First-principles data

compound, symmetry, case, method, remark, result
TiS, -, "film with its surfaces parallel to the (10-10) planes, roughly 8 Å in thickness, outermost S sites occupied by Te", revPBE, -, magnetization M 0.26 μB/atom
IrCu5Al4, No. 12, -, PET-OMat-S (machine-learned potential), -, volume per atom 14.0 Å³ per atom
(11-20)-oriented GaAl2P3 surface, No. 156, 5.8 Å thick, MS2, -, calculated VBM–CBM gap 0.71 eV
TaNbO5, No. 26, -, DFT (PBE), -, formation energy per atom -2.73 eV/atom
MgZnGe4O10, Amm2, -, SevenNet-l3i5 (machine-learned potential), -, transverse wave speed cT in a polycrystalline solid 3.617 km s⁻¹; elastic-constant Debye temperature TD 540.1 K
Mg3NiF8, P2/m, "neutral F vacancy (site 1 of 4), 24-atom cell", r2SCAN meta-GGA, -, calculated widest gap in the density of states around EF 1.827 eV; calculated E_LUMO − E_HOMO 0.000 eV
TaNbCN, No. 119, -, PET-OMAD-S (machine-learned potential), doubtful: the cell and its end members may not have kept one structure, ΔE_mix vs. P4/mmm Nb2CN and P4/mmm Ta2CN -7.905 meV atom⁻¹
(010)-oriented ordered Na0.5Li0.5AlO2 surface, No. 12, 7.1 Å thick, DFT (PBEsol), -, calculated smallest direct gap 3.144 eV